Computed values

PBEsol gives beta-trisilicon tetranitride ((0001) in-plane biaxial strain of +2.4%, no out-of-plane cell relaxation) a computed minimum direct energy gap of 4.310 eV. Measurements on unstrained Si3N4 (γ, spinel, Fd-3m) find a band gap of 5.05 eV.
HSE06@PBE gives NbBiPb$_{2}$O$_{6}$ in Pmm2, no. 25 a computed minimum direct energy gap of 2.624 eV.
PBE+D3(BJ) gives AuGaSSe in Cm an average volume per atom of 21.4 Å3/atom.
PBE predicts that ordered Sc$_{0.5}$In$_{0.25}$Al$_{0.25}$N in R3m, no. 160 (ordering with R3m symmetry, 20% of pairs unlike) has a configurational energy relative to the ordered R$\bar{3}$m structure containing 40% unlike pairs of -11.78 meV atom⁻¹.
PBE gives Au$_{3}$CsNI in P3m1, no. 156 (remark: doubtful: the gap is so narrow that the bands may be crossed or inverted) a computed minimum direct energy gap of 0.318 eV.
PBEsol gives ordered GaSb$_{0.5}$As$_{0.5}$ in R3m, no. 160 a formation energy from the elements of -0.19 eV/atom.
GW (G0W0 from PBE) predicts that cubic mercury difluoride (at 5 GPa) has a computed band gap of 2.65 eV.
LAK predicts that Ge$_{7}$Se$_{6}$Te in C2/m, no. 12 has an average volume per atom of 26.1 Å3/atom.
PBE gives Sc3In2N5 in I4/mmm a m$_{h}$* (harmonic average over directions) of 0.490 m0, a G$_{H}$ of 118.4 GPa, an E$_{Hill}$ of 291.6 GPa, a C11 of 362.7 GPa and a C12 of 66.94 GPa.
PBEsol gives Ga$_{5}$InN$_{6}$ in Cm, no. 8 (+4.5% (001) biaxial strain) an average volume per atom of 12.6 Å3/atom.
PBEsol gives Y3ScO6 in R3 a formation energy from the elements of -3.64 eV/atom.
PBEsol gives In$_{3}$Ga$_{4}$Sb$_{7}$ in R3m, no. 160 an average volume per atom of 31.2 Å3/atom.
rev-vdW-DF2 predicts that Pb$_{2}$OS in P$\bar{4}$m2, no. 115 has a cell parameter a of 4.700 Å, a lattice constant c of 4.117 Å, a mass density of 8.445 g/cm3 and a mean nearest-neighbor separation of 2.651 Å.
AM05 predicts that ordered PbZr$_{0.5}$Ti$_{0.5}$O$_{3}$ in Amm2, no. 38 has a computed minimum direct energy gap of 2.728 eV.
r2SCAN gives VZr$_{3}$O$_{8}$ in Pm$\bar{3}$m, no. 221 (at 4 GPa) a mean density of states in a window of roughly ±0.4 eV centred on E$_{F}$ of 0.217 states/eV per atom, a spin polarisation in the vicinity of the Fermi level of 97.96 % and a maximum site-projected spin moment of 0.977 μB.
SevenNet-l3i5+D3(BJ) (machine-learned potential) predicts that an isolated sheet of ZrSSe (+1% equibiaxial in-plane strain) (remark: without LO-TO splitting) has a maximum zone-center phonon frequency (no LO-TO splitting) of 335 cm-1.